First-principles data

According to HSE06 ΔSCF on r2SCAN+rVV10 geometries, a C atom (bonded to 3 C and Y; one of 3 alike) of intact adsorbed Y(EtCp)3 on α-cristobalite SiO2(101) with 4.9 Q³ silanols/nm² (adsorbed at a surface density of 0.61 × 10¹⁴ per cm²) (remark: not checked against measurements) has a core-level C 1s binding-energy shift (relative to C bonded to 3 C and Y in gaseous Y(EtCp)3) of -0.51 eV. At the r²SCAN level, a Zn atom (bonded to 3 O; to 5 O without the defect; 3.62 Å from the defect) at an O vacancy (charge +2; the missing O was bonded to 2 Ga and 1 Zn; nearest metals Zn at 2.3 Å, Ga at 2.9 Å, Ga at 2.9 Å, Zn at 3.0 Å and Zn at 3.2 Å) in a-GaZnO (Ga:Zn = 1:5) (remark: such values missed their lab check; a learned potential made the glass; includes a lasting rearrangement of the glass; the sign means little, as η is near 1) shows a C_Q(⁶⁷Zn) of -47.6 MHz and an EFG asymmetry parameter η of 0.93. According to rev-vdW-DF2, the reaction Al(CH3CH(CH2)CH3)3Cl* + Cu* → Al(CH3CH(CH2)CH3)2Cl* + Cu(CH3CH(CH2)CH3)* on Al/Cu-terminated η2-CuAl(001) (axes b < c < a) (remark: this method puts whole depositions too far uphill) has a reaction energy with each species adsorbed separately of -0.87 eV. At the HSE06-D3(BJ)//r2SCAN+rVV10 with a ωB97M-V cluster correction level, the etch step (*Si)SiF3 + Cl(g) → *Si• + SiClF3(g) (Cl• breaking the last Si-Si back bond; once the site has reacted with 2 F2) on Si(111) with one F on each top Si atom (surface unit cell of 1.15 nm²) (remark: r2SCAN+rVV10 missed its lab check on barriers; an adsorbed atom starts beneath the surface; its electronic state is in doubt; semilocal DFT tends to lower or remove radicals' barriers) shows an energy barrier from the adsorbed state of 0.38 eV. At the r2SCAN with semicore states level, an O atom (bonded to 2 In and 2 Zn at 1.98 to 2.27 Å) in a-InZnO (In:Zn = 2:1) (melt-quench model no. 4, without defects) (remark: such values missed their lab check; a learned potential made the glass; the sign means little, as η is near 1) shows a ¹⁷O NMR quadrupolar coupling parameter C_Q of -2.60 MHz. At the r²SCAN level, Al1 Co1 (No. 221) (under uniaxial tension along [221], all other stress components relaxed) (remark: run without spin, though a magnetic state lies lower at the highest stress; past the first instability in r2SCAN) shows a σ_true (tension, ε = 17.5%) of 33.1 GPa, a σ_true (tension, ε = 20%) of 34.0 GPa, a σ_true (tension, ε = 22.5%) of 34.4 GPa, a σ_true (tension, ε = 25%) of 34.5 GPa, a σ_true (tension, ε = 27.5%) of 34.2 GPa and a σ_true (tension, ε = 30%) of 33.6 GPa. At the rev-vdW-DF2 level, the band of the antisymmetric stretch of H bonded to Mo and Si (mixed with the symmetric stretch of H bonded to Mo and Si; 2 modes per cell) at the reacting site after the step SiH2Cl2 → SiH2Cl* + Cl* on Mo(110) (clean) (1.1 nm² supercell) (remark: such values missed their lab check in r2SCAN+rVV10; the product may have lower forms) shows a harmonic band position averaged over modes with intensities as weights of 976 cm-1. At the rev-vdW-DF2 level, the reaction SiI* + H* → HI* + Si* on Si-terminated NiSi2(111) precovered with 15.6 Si per nm² (1.15 nm² cell) (remark: this method missed its lab check on clean surfaces' barriers; the surface itself rearranges; no saddle, and the path may rise further) shows a ΔE_max of the proposed path vs. separately adsorbed reactants of 1.68 eV. According to r²SCAN, a Ga atom (bonded to 5 O; 3.95 Å from the defect) at interstitial H (charge -1; as H on metal; nearest metals In at 1.8 Å, In at 2.0 Å, In at 3.0 Å, In at 3.4 Å and Ga at 3.5 Å) in a-InGaO (In:Ga = 2:1) (remark: not checked against measurements; a learned potential made the glass; usually not the lowest form at this charge; includes a lasting rearrangement of the glass; without the cell's charged background, about 0.2 eV higher per unit of positive charge; with the core hole its sign may differ) has a Ga 1s binding energy shift in the initial-state approximation, relative to the Ga mean in the pristine film of -0.25 eV and an initial-state chemical shift of the Ga 1s XPS binding energy from the same atom's defect-free value of -0.11 eV. According to r²SCAN, near-interface V_O, SiO2 on Si-strained Si0.75Ge0.25(110) (at a depth of 3.4 Å in amorphous SiO2 from interface 2, 2-fold coordinated by Si) (remark: one site in one model; shallow levels aren't counted) has a thermodynamically stable charge state for all Fermi levels in the Si0.75Ge0.25 gap of 0.00 e. According to LAK on r2SCAN geometries, an O atom (bonded to 1 In and 2 Ga at 1.83 to 2.17 Å) in amorphous In-Ga-Zn-O (In:Ga:Zn = 3:2:1) (melt-quench model no. 8, without defects) (remark: such values missed their lab check; a learned potential made the glass) has a ¹⁷O NMR quadrupolar coupling parameter C_Q of 4.52 MHz. According to HSEsol, the La-P pair (La_{Zr}–P_{Si}) in zircon (ZrSiO4) (most stable geometry for each charge state) (remark: not checked against measurements) has an Ω_rel at q = 0 of 15.0 Å³, a slope of the defect formation energy versus biaxial strain in the (001) plane (tensile positive) for charge state 0 of -345 meV/%, a lowest slope of formation energy vs. tensile strain among defect orientations, uniaxial stress along [100], charge 0 of -165 meV/% and a strain derivative of the defect formation energy for uniaxial stress along [100] (tensile strain positive), charge state 0, maximum over defect orientations of -162 meV/%. According to r2SCAN+rVV10, layered hexagonal (held flat) AlN with Mg on 25% of the cation sites and Hf on 25% of the cation sites, with the dopants confined to every second basal plane (fully relaxed Al24Mg12Hf12N48 supercell) (remark: not checked against measurements) has an a-axis length of 3.489 Å and a cell length c of 4.352 Å. According to ωB97M-V//r2SCAN+rVV10, the reaction Zr* + 4 F* + 4 SiI4(g) → Zr vacancy + ZrI4(g) + 4 SiFI3(g) at a top Zr atom (originally bonded to 6 F) on ZrF4 (β polymorph), (-111) surface (surface unit cell of 1.80 nm²) (remark: r2SCAN+rVV10 missed its lab check on which materials etch) has a total reaction energy per atom removed of 1.82 eV. At the ωB97M-V/C-PCM//B3LYP-D4 level, the splitting of Si(OH)F2-OH at its Si-O bond by H2F3⁻ dissolved in water (3 extra explicit H2O, [etchant] = 1 M, associative pathway) (remark: this method missed its lab check) shows a Gibbs energy ΔG of the post-reactive complex relative to the reactants at infinite separation (25 °C) of -51.5 kJ/mol. According to r2SCAN on r2SCAN+rVV10 geometries, a C atom (in CH3; bonded to 3 H, and to 3 W of the surface) of the adsorbed product of the step AlMe3 → AlMe2* + Me* on W(110)-(2×1)-O (θ = 1/2, 3-fold hollow sites) (adsorbed at a surface density of 0.88 × 10¹⁴ per cm²) (remark: the product may have lower forms) has a ground-state q_Bader(C) of -0.56 e, a q_Bader(C) with the core hole (hole charge included) of -1.27 e and a ΔN_Bader of the adsorbate (core-hole state minus ground state, overestimates charge transfer) of 0.52. According to RPBE, interstitial N at the coincidence interface of tetragonal MoSi2(110) with TiN(001) (area per solute 1.06 nm², supercell with 6:12 surface cells, rotation angle 1.7°, in-plane strains in TiN of 2.7% and -3.8%) (remark: not checked against measurements; an idealized interface, with no sites tried inside the TiN) has a segregation energy for the energetically preferred site, interstitial solute in bulk MoSi2 as reference (negative = stable segregation) of -3.38 eV. According to r2SCAN+rVV10, the band of the Si-H stretch of SiH bonded to three C (5 modes per cell) at the reacting site before the step Si-H* + Hf(NMe2)4 → Si-Hf(NMe2)3* + HNMe2 on (0001) face of 4H-SiC with each surface silicon capped by a single hydrogen atom (1.0 nm² supercell) has a harmonic band position averaged over modes with intensities as weights of 2185 cm-1, a Morse-estimated fundamental ν_01 of 2110 cm-1 and a harmonic wavenumber after deuteration (H → D) of 1572 cm-1. According to RPBE + harmonic transition-state theory on rescaled rev-vdW-DF2 geometries and vibrations, boron out-diffusion at the Si-terminated MnP-type RhSi(011) surface (b < a < c, 1.3 × 10¹⁴ cm⁻² B, initial state the most stable site at 2.15–4.3 Å, final state the most stable site up to 2.15 Å deep) (remark: not checked against measurements) has a decimal logarithm of the rate constant k in reciprocal seconds at 200 °C of 1.4, a decimal logarithm of the rate constant k in reciprocal seconds at 300 °C of 3.4 and a decimal logarithm of the rate constant k in reciprocal seconds at 400 °C of 4.8. At the ωB97X-D3(BJ) level, gaseous Si(OMe)3(Me-amd)⁻ (doublet, anion of: (N,N'-dimethylacetamidinato)trimethoxysilane) (remark: the ion is at best metastable) shows a Hirshfeld charge of the silicon atom of 0.49 e, a lowest net charge (Hirshfeld) on an individual methoxido ligand of -0.31 e, a highest net Hirshfeld charge of any OCH3 ligand of -0.26 e, a Hirshfeld partial charge on N,N'-dimethylacetamidinate of -0.65 e, a Hirshfeld spin density on Si of 0.04 and a lowest Hirshfeld spin population on any one OMe ligand of 0.00. According to PBEsol on r2SCAN geometries, In substituted at the Ta position in non-crystalline Ta39Al14N47 (average over sites) (remark: not checked against measurements; a learned potential made the glass; some hops don't start from their lowest state; sites were chosen for an easy hop of the host's atom) has an impurity–vacancy binding energy with a neighboring V_Ta (positive values mean attraction) of 0.00 eV, a vacancy exchange barrier with a neighboring Ta vacancy of 0.32 eV and a vacancy-hop activation energy relative to Ta self-diffusion (migration barrier difference minus binding energy) of -1.48 eV. At the RPBE//r2SCAN+rVV10 level, the reaction OH(surface) + HBr(g) → Br(surface) + H2O(g) on hydroxylated m-ZrO2(001) (7.5 bridging OH nm⁻²) after exchange of 3.7 OH nm⁻² for Br (surface unit cell of 1.07 nm²) (remark: not checked against measurements) shows an average reaction energy from zero to this coverage of 0.01 eV and a mean energy of reaction for raising the coverage from 1.9 per nm² to this value of 0.10 eV. At the HSE06 on r2SCAN geometries level, an O atom (bonded to 3 Ga; 2.92 Å from the defect) at interstitial H (charge +1; as a hydroxyl; nearest metals Ga at 2.4 Å, Ga at 2.5 Å, Ga at 3.0 Å, Ga at 3.1 Å and Ga at 3.2 Å) in am-Ga2O3 (remark: such values missed their lab check; a learned potential made the glass) shows a ¹⁷O NMR quadrupolar coupling parameter C_Q of 4.51 MHz. At the r2SCAN+rVV10 level, Hf0.5Zr0.5O2:Ba (Pca2₁, 3.12% cation-site substitution, 1.56% of O sites vacant for charge balance) (-1% biaxial strain relative to the polar phase's (001) plane, lowest-energy orientation for this phase, one Zr16Hf15BaO63 SQS cell) (remark: not checked against measurements) shows a shortest axis of the pseudocubic unit cell of 4.992 Å, an intermediate axis length of the pseudocubic unit cell of 5.123 Å and a largest of the three pseudocubic cell lengths of 5.219 Å.